| compound | symmetry | case | method | remark | result |
|---|---|---|---|---|---|
| HCl* → Cl* + H* on CO-precovered Rh(111) (7.9 CO/nm²) | - | lateral cell area: 1.01 nm² | harmonic transition-state theory on optB88-vdW//rev-vdW-DF2 | the same calculation in rev-vdW-DF2 missed its lab check on clean surfaces' barriers; any barrier to entering the layer is left out | log10(s_r) at 300 °C, with s_r the reactive sticking coefficient without blocking by the layer -0.9 |
| elementary step cyclo[CCCH₂CH₂CHCHCH₂CH₂]* + O* -> cyclo[CCCH₂CH₂CHCHCH₂CH]* + OH* on the Ru(0001) surface | - | - | harmonic transition-state theory on r²SCAN+rVV10//rev-vdW-DF2 | the same calculation in rev-vdW-DF2 missed its lab check on barriers | log10 k_fwd (s⁻¹ per site, unit coverages) at 200 °C -2.4; log10 k_fwd (s⁻¹ per site, unit coverages) at 300 °C 0.3; log10 k_fwd (s⁻¹ per site, unit coverages) at 400 °C 2.2; lg(k_rev/s⁻¹) at 300 °C, site-normalised, unit coverages 3.5 |
| isolated neutral Ti–Y diatomic system | - | unrestricted formalism, lowest electronic state obtained | scalar-relativistic Hartree-Fock | unlike r2SCAN's | net number of unpaired electrons at 1.5 Å 5; net number of unpaired electrons at 1.6 Å 5; net number of unpaired electrons at 1.8 Å 5; net number of unpaired electrons at 2.2 Å 3 |
| InGaZnO₄ (amorphous, low density, 5.24 g/cm³) | - | O atom (of a hydroxyl; neighbours Ga at 1.88 Å (which has 4 O), Zn at 1.93 Å (4 O); H at 1.005 Å; 1.0 Å from the defect) at interstitial H (charge +1; as a hydroxyl; nearest metals Ga at 2.5 Å, Zn at 2.5 Å, Zn at 2.9 Å, In at 3.1 Å and In at 3.4 Å), broadening = 1 eV, energy calibrated to expt. ZnO peak | LAK with a full core hole on r²SCAN geometries | such values missed their lab check; a learned potential made the glass | oxygen K-edge XAS onset (0.25 Mb cross-section threshold) 533.82 eV; centroid energy of the O K-edge absorption spectrum between 528 and 548 eV 539.53 eV; energy of the 1st of 2 peaks in the oxygen K-edge X-ray absorption spectrum 536.6 eV; energy of the 2nd of 2 peaks in the O K-edge XANES 539.8 eV |
| amorphous SiO₂ with 4.1×10¹⁴ OH/cm² | - | bis(tert-butylimido)bis(dimethylamido)molybdenum adsorbed on a full inhibitor layer of butylphosphonic acid (bound by BuPO3H2 + OH* → PC4H10O3* + H2O; 3.4 per nm²), slab cell with a surface area of 1.45 nm² | transition-state theory on r²SCAN+rVV10 | not checked against measurements; one patch of a glass that a learned potential made; the slab has a lower form; with estimated vibrations | Arrhenius E_a for molecular desorption at 250 °C 0.83 eV; log10 of the prefactor of molecular desorption in s⁻¹ at 250 °C 19.7; log10 of the rate coefficient for molecular desorption in s⁻¹ at 150 °C 9.8; log10 of the rate coefficient for molecular desorption in s⁻¹ at 250 °C 11.7; log10 of the rate coefficient for molecular desorption in s⁻¹ at 350 °C 13.0 |
| an O vacancy near the interface of amorphous Al2O3 on amorphous InGaZn4O7 | - | 2.6 Å into the amorphous InGaZn4O7 from interface 2, at a site bonded to 3 In | HISS | one site in one model; a metastable level in HSE06; the glass itself may hold the carrier; the same calculation in HSE06 missed its lab check | +1/0 trap level above the valence band edge of amorphous InGaZn₄O₇ 2.98 eV |
| a-InGaZnO (In:Ga:Zn = 2:1:1) | - | O atom (bonded to 1 In, 1 Ga and 1 Zn; 2.76 Å from the defect) at an O vacancy holding one H (charge +1; as H on metal; the missing O was bonded to 2 In, 1 Ga and 1 Zn; nearest metals In at 2.1 Å, Zn at 2.2 Å, In at 2.2 Å, Ga at 2.5 Å and Zn at 3.0 Å) | r²SCAN | such values missed their lab check; a learned potential made the glass | nuclear quadrupole coupling constant C_Q of ¹⁷O 5.84 MHz; electric field gradient asymmetry parameter 0.63 |
| transition state of the gas-phase oxidative addition Ru(PhEt) + H2O → RuH(PhEt)(OH) | - | singlet path; PhEt: ethylbenzene | ωB97X-D3(BJ) | - | imaginary frequency ν‡ (absolute value) 1154 cm⁻¹; Σq_Hirshfeld (atoms of reactant 1) 0.14 e |
| the gas-phase oxidative addition RhCl(CO) + H2 → RhH2Cl(CO) | - | - | transition-state theory with Eckart tunneling on ωB97M-V//ωB97X-D3(BJ) | this method missed its lab check on rates; spin-contaminated; needs a change of spin, so may be far slower; may be far slower at low pressure | common logarithm of the limiting high-pressure second-order rate constant in cm³/(molecule·s) at 100 °C via the singlet pathway -11.7; common logarithm of the limiting high-pressure second-order rate constant in cm³/(molecule·s) at 200 °C via the singlet pathway -11.0; common logarithm of the limiting high-pressure second-order rate constant in cm³/(molecule·s) at 300 °C via the singlet pathway -10.6; common logarithm of the limiting high-pressure second-order rate constant in cm³/(molecule·s) at 400 °C via the singlet pathway -10.2 |
| interstitial H near the interface of Si3N4 on Si(001) | - | 1.6 Å into the Si from interface 2, bonded to 2 Si at charge +1, bonded to 1 Si at charge -1 | HSE | one site in one model; this method missed its lab check | ε(+1/-1) − E_VBM, Si 1.10 eV; E_C − E_t (+1/-1, Si) 0.03 eV; +1/-1 trap level above the valence band edge of amorphous Si₃N₄ 2.52 eV; (+1/-1) charge transition level below the CBM of amorphous Si₃N₄ 1.92 eV |
| Si₂Cl₆ on an otherwise clean Mo(110) surface | - | adsorbed without dissociation, 0.89/nm² | vdW-DF2 | the same calculation in r2SCAN+rVV10 missed its lab check; at best metastable, as a reacted form is lower in r2SCAN+rVV10 | adsorbate binding energy E_b (more negative = stronger binding) -0.49 eV |
| AsH₃ adsorbed on the hydroxylated α-Al₂O₃ (0001) surface (15.3 bridging OH nm⁻²) | - | adsorbed without dissociation, 0.73/nm² | r²SCAN+rVV10 | - | E_def(surface) 0.01 eV; energy cost of distorting the adsorbate from its free geometry to its adsorbed geometry 0.00 eV; E_int between the deformed adsorbate and surface -0.32 eV; non-local van der Waals contribution to the adsorption energy -0.15 eV; ZPE change on adsorption 0.04 eV; highest harmonic wavenumber of the adsorbate 2220 cm⁻¹ |
| ferroelectric orthorhombic HfO₂ | - | carbon at an interstitial site, lowest-energy structure on the migration pathway | GGA-PBEsol | a rival form or path lies close; not checked against measurements | minimum principal component of the elastic dipole tensor, charge state -2, Fermi level at the valence band maximum (positive for expansion) 2.7 eV; intermediate principal value of the elastic dipole tensor (positive = expansive) for charge state -2, Fermi level at the VBM 12.4 eV; most positive principal value of the elastic dipole tensor for charge state -2, Fermi level pinned at the VBM (positive for an expansive defect) 24.7 eV |
| bare NiAl(110) | - | F atom (in C4F4; bonded to C; F-C 1.31 Å; one of 2 alike) of reacted hexafluorobutadiene (split into 2 × F (on Al) and C4F4 (on Al and Ni)), coverage 1.08 per nm² | PBEsol ΔSCF on r²SCAN+rVV10 geometries | not checked against measurements; other products may be lower | ΔE_B(F 1s) vs. C₄F₆(g) (F bound to C, 1.31 Å from its heavy neighbor) after adding the work function Φ of the adsorbate-free surface -2.50 eV |
| C | Fd-3m, no. 227 | substitutional copper, charge -2, spin 1/2, about Cs symmetry, nucleus: C with 4 C at 1.53 to 1.55 Å, 3.96 Å from the atom with the most spin, mean of 2 alike | HSE | - | smallest-magnitude principal component of the carbon-13 HFC tensor 21.5 MHz; principal ¹³C hyperfine coupling constant of intermediate magnitude 21.6 MHz; ¹³C hyperfine tensor eigenvalue with the largest absolute value 29.8 MHz; core-polarization correction to the ¹³C Fermi-contact hyperfine coupling -2.47 MHz |
| •N≡Ga2Al center near the SiO₂ interface with polar Al₀.₂₅Ga₀.₇₅N surfaces | - | depth 1.1 Å in the Al₀.₂₅Ga₀.₇₅N, N-polar (000-1) face against SiO₂, interface 2 | HSE | one site in one model | net spin magnetic moment in charge state 0 1 Bohr magnetons; shortest bond length of the N atom, to Al, charge state 0 1.877 Å; q_IAO(N), charge state 0 -0.62 e; largest Hirshfeld atomic magnetic moment, on N, in charge state 0 0.75 Bohr magnetons |